| compound | case | method | remark | adsorption energy E_ads (negative = exothermic) [eV] |
|---|---|---|---|---|
| SiMe4 adsorbed on bare α-quartz SiO2(0001), closed by siloxane bridges | adsorbed without dissociation, 0.70/nm² | ωB97M-V//r2SCAN+rVV10 | not checked against measurements | -0.34 |
| clean p(2×2) Si(100) with tilted (buckled) surface dimers and adsorbed MoO₂Cl₂ | adsorbed without dissociation, 0.85/nm² | ωB97M-V//r2SCAN+rVV10 | the same calculation in r2SCAN+rVV10 missed its lab check; at best metastable, as a reacted form is lower in r2SCAN+rVV10 | -3.44 |